| formula | case | functional | remark | quadrupole coupling C_Q of ¹⁷O [MHz] |
|---|---|---|---|---|
| a-InGaZnO4 obtained at a quenching rate of 3 K ps⁻¹ | O atom (bonded to 2 Ga and 1 Zn at 1.82 to 1.95 Å), defect-free, melt-quenched sample 5 | LAK on r2SCAN geometries | such values missed their lab check; a learned potential made the glass | 4.64 |